{"formula": "SnSi3O8", "sg": "P-4m2, tetragonal", "xc": "HSE06", "remark": "doubtful: the cell and its end members may not have kept one structure", "energy of mixing from SiO2 and SnO2 in the Fd-3m structure [meV/atom]": 32.51}